First-principles data

| Formula | Symmetry | Theory | Result |
|---|---|---|---|
| rhombohedral intermetallic SrCaRhZn | R3m | r2SCAN+rVV10 | layer thickness between outermost nuclei 3.72 Å; layer strain when freed 0.8 %; layer spacing in the crystal 7.49 Å; shortest contact between layers 4.40 Å |
| rhombohedral AlGeSe | R$\bar{3}$m | r2SCAN+rVV10 | layer thickness between outermost nuclei 7.93 Å; layer strain when freed 0.0 %; layer spacing in the crystal 11.26 Å; shortest contact between layers 4.01 Å |
| monoclinic WNbSeS$_{3}$ | Pm | r2SCAN+rVV10 | layer thickness between outermost nuclei 3.25 Å; layer strain when freed 0.0 %; layer spacing in the crystal 6.19 Å; shortest contact between layers 3.52 Å |
| ScAlSe3 | Ama2 | r2SCAN+rVV10 | layer thickness between outermost nuclei 7.58 Å; layer spacing in the crystal 10.72 Å; shortest contact between layers 3.74 Å |
| MnP2S8 | P-1 | r2SCAN+rVV10 | layer thickness between outermost nuclei 3.50 Å; layer spacing in the crystal 4.89 Å; shortest contact between layers 3.20 Å |
| GeS2 | P42/nmc | r2SCAN+rVV10 | layer thickness between outermost nuclei 2.82 Å; layer strain when freed -0.3 %; layer spacing in the crystal 5.50 Å; shortest contact between layers 3.64 Å |
| rhombohedral Nb$_{2}$CSe$_{2}$ | R$\bar{3}$m | r2SCAN+rVV10 | layer thickness between outermost nuclei 5.89 Å; layer strain when freed 0.0 %; layer spacing in the crystal 9.12 Å; shortest contact between layers 3.76 Å |
| Ca(PF6)2 | P-4m2 | r2SCAN+rVV10 | layer thickness between outermost nuclei 6.81 Å; layer strain when freed 0.0 %; layer spacing in the crystal 7.27 Å; shortest contact between layers 2.92 Å |
| tetragonal Cu$_{2}$MoSe$_{4}$ (copper molybdenum selenide) | I$\bar{4}$2m | r2SCAN+rVV10 | layer thickness between outermost nuclei 2.80 Å; layer strain when freed 0.0 %; layer spacing in the crystal 5.37 Å; shortest contact between layers 3.75 Å |
| orthorhombic scandium monoselenide | Cmcm | r2SCAN+rVV10 | layer thickness between outermost nuclei 3.41 Å; layer spacing in the crystal 6.54 Å; shortest contact between layers 3.71 Å |
| monoclinic C$_{8}$H$_{8}$CdN$_{4}$S$_{2}$ | C2/c | r2SCAN+rVV10 | layer thickness between outermost nuclei 6.25 Å; layer spacing in the crystal 6.38 Å; shortest contact between layers 2.55 Å |
| LaCeO2I2 | P4mm | r2SCAN+rVV10 | layer thickness between outermost nuclei 6.13 Å; layer spacing in the crystal 9.12 Å; shortest contact between layers 4.22 Å |
| C4H5AgN4O3 | P21 | r2SCAN+rVV10 | layer thickness between outermost nuclei 9.21 Å; layer spacing in the crystal 7.69 Å; shortest contact between layers 2.00 Å |
| hexagonal intermetallic Ba$_{2}$RhZn | P6$_{3}$/mmc | r2SCAN+rVV10 | layer thickness between outermost nuclei 4.10 Å; layer strain when freed 0.6 %; layer spacing in the crystal 8.24 Å; shortest contact between layers 4.79 Å |
| CrSeS | P-3m1 | r2SCAN+rVV10 | layer thickness between outermost nuclei 3.03 Å; layer strain when freed -0.2 %; layer spacing in the crystal 6.26 Å; shortest contact between layers 3.58 Å |
| monoclinic MgHF$_{3}$ | P2$_{1}$/m | r2SCAN+rVV10 | layer thickness between outermost nuclei 3.09 Å; layer spacing in the crystal 4.69 Å; shortest contact between layers 2.61 Å |